According to rev-vdW-DF2, Rh2GeAs in Pmc21 has an average DOS within approximately ±0.2 eV of the Fermi level of 0.194 states/eV per atom. At the WC level, orthorhombic TiTaRu3Al3 in Pmm2 shows an average DOS within approximately ±0.2 eV of the Fermi level of 0.668 states/eV per atom. At the GGA-PBEsol level, Ca3Ga4Sn2 in C2/m shows an average DOS within approximately ±0.2 eV of the Fermi level of 0.309 states/eV per atom. At the rVV10 level, PtPd2Se6 in C2/m shows an average DOS within approximately ±0.2 eV of the Fermi level of 0.376 states/eV per atom. According to HSEsol, Cu2SnP2 in P-3m1 has an average DOS within approximately ±0.2 eV of the Fermi level of 0.313 states/eV per atom. At the r²SCAN level, tetragonal Ti5Fe4Ni in P4/mmm shows an average DOS within approximately ±0.2 eV of the Fermi level of 0.669 states/eV per atom, a Hill-averaged shear modulus G_H of 90.50 GPa, an E_VRH of 235.8 GPa, an elastic stiffness coefficient c11 of 360.0 GPa, an elastic stiffness coefficient c12 of 106.0 GPa and an elastic stiffness coefficient c13 of 140.2 GPa. At the M11-L level, hexagonal AuZnAs in P63mc shows an average DOS within approximately ±0.2 eV of the Fermi level of 0.088 states/eV per atom. According to PBEsol+D3(BJ), hexagonal Cu7Au in P-6m2 has an average DOS within approximately ±0.2 eV of the Fermi level of 0.343 states/eV per atom. According to optB88-vdW, orthorhombic HfRuGa2 in Cmcm has an average DOS within approximately ±0.2 eV of the Fermi level of 0.710 states/eV per atom. According to PBEsol+SOC, anti-ThCr2Si2-type La2BiO2 has an average DOS within approximately ±0.2 eV of the Fermi level of 0.171 states/eV per atom. At the WC level, Rb2WBr2I4 in I4/mmm (remark: doubtful: a missing or small moment may come from starting with too little spin, or none) shows an average DOS within approximately ±0.2 eV of the Fermi level of 1.183 states/eV per atom. At the DFT-LDA level, rhombohedral TiSe2 in R-3m (at 2 GPa) shows an average DOS within approximately ±0.2 eV of the Fermi level of 0.330 states/eV per atom and a mean magnitude of the group velocity on the Fermi surface of 3.894 10⁵ m/s. According to TM, monoclinic HfSnSe4 in C2/m (remark: doubtful) has an average DOS within approximately ±0.2 eV of the Fermi level of 0.238 states/eV per atom. At the SCAN+rVV10 level, AgLaPt2Al2 in P-3m1 (on the lattice of MgLaPt2Al2) shows an average DOS within approximately ±0.2 eV of the Fermi level of 0.492 states/eV per atom. At the r²SCAN level, orthorhombic ordered MnS0.25Se0.5Te0.25 in Pmm2 (at 2 GPa) shows an average DOS within approximately ±0.2 eV of the Fermi level of 0.224 states/eV per atom, a spin polarisation of the electronic states near the Fermi level of -66.33 % and a largest local spin magnetic moment μ_spin of 4.436 Bohr magnetons. At the r²SCAN+rVV10+SOC level, monoclinic ordered Sr0.5Ca0.5PdAl2Si in C2 (biaxial ε_∥ = +1.2%, (100) plane) shows an average DOS within approximately ±0.2 eV of the Fermi level of 0.266 states/eV per atom. According to GGA-PBEsol, Lu3CAs in Cmcm (on the lattice of Sc3CAs) has an average DOS within approximately ±0.2 eV of the Fermi level of 0.722 states/eV per atom. According to GGA-PBEsol, rhombohedral ordered CuCdP0.5Sb0.5 in R3m has an average DOS within approximately ±0.2 eV of the Fermi level of 0.263 states/eV per atom. At the GGA-PBEsol level, monoclinic V2O3 in C2/m shows an average DOS within approximately ±0.2 eV of the Fermi level of 0.646 states/eV per atom. According to GGA-PBEsol, tetragonal TaV2Ge2 in P4/mbm (-1% uniaxial strain parallel to [100]) has an average DOS within approximately ±0.2 eV of the Fermi level of 0.813 states/eV per atom, an E(ε) − E(0) of -1.161 meV/atom and a uniaxial stress (tension positive) of 0.010 GPa. At the SCAN level, YbBi2O4I in P4/mmm shows an average DOS within approximately ±0.2 eV of the Fermi level of 0.472 states/eV per atom. At the DFT-LDA level, Co2Au2CuSb in P-6m2 shows an average DOS within approximately ±0.2 eV of the Fermi level of 1.119 states/eV per atom, a spin polarisation of the electronic states near the Fermi level of -45.44 % and a largest local spin magnetic moment μ_spin of 1.295 Bohr magnetons. According to r²SCAN, tetragonal Ru7Ir in I4/mmm has an average DOS within approximately ±0.2 eV of the Fermi level of 0.949 states/eV per atom. According to GGA-PBEsol, Ni3Si in Fm-3m (on the lattice of Fe3Si) has an average DOS within approximately ±0.2 eV of the Fermi level of 0.667 states/eV per atom, a mean magnitude of the group velocity on the Fermi surface of 4.524 10⁵ m/s, an elastic stiffness coefficient c11 of 203.1 GPa, an elastic stiffness coefficient c12 of 230.2 GPa, an elastic stiffness coefficient c44 of 120.1 GPa and a largest local spin magnetic moment μ_spin of 0.000 Bohr magnetons. At the HSE level, tetragonal CoNiP in P4/nmm (remark: doubtful: the average over energy may be far from the value at the Fermi level itself, and can even change the other way) shows an average DOS within approximately ±0.2 eV of the Fermi level of 0.072 states/eV per atom. According to r²SCAN, Hf5C4O in R-3m has an average DOS within approximately ±0.2 eV of the Fermi level of 0.264 states/eV per atom, a Hill-averaged shear modulus G_H of 164.7 GPa, an E_VRH of 399.7 GPa, an elastic stiffness coefficient c11 of 474.5 GPa, an elastic stiffness coefficient c12 of 110.1 GPa and an elastic stiffness coefficient c13 of 124.3 GPa. According to DFT-LDA, orthorhombic Pd3Cu3Ga2 in Pmmm has an average DOS within approximately ±0.2 eV of the Fermi level of 0.259 states/eV per atom. At the AM05 level, tetragonal Ti2MnRh2AuGa2 in P-4m2 shows an average DOS within approximately ±0.2 eV of the Fermi level of 0.459 states/eV per atom. At the vdW-DF2 level, tetragonal Sc2FeZn4Ge2 in I4/mmm shows an average DOS within approximately ±0.2 eV of the Fermi level of 0.380 states/eV per atom, a spin polarisation of the electronic states near the Fermi level of -13.49 % and a largest local spin magnetic moment μ_spin of 2.312 Bohr magnetons. According to optB88-vdW, Cr3Ir in Pm-3n has an average DOS within approximately ±0.2 eV of the Fermi level of 1.500 states/eV per atom. At the GGA-PBEsol level, monoclinic Ag3Cu5 in Cm (in the Ag3Al5 lattice) shows an average DOS within approximately ±0.2 eV of the Fermi level of 0.308 states/eV per atom. According to SOGGA, tetragonal Nb3Se2 in I4/mmm (biaxially strained by +3% in the (001) plane, cell otherwise fixed) has an average DOS within approximately ±0.2 eV of the Fermi level of 0.503 states/eV per atom.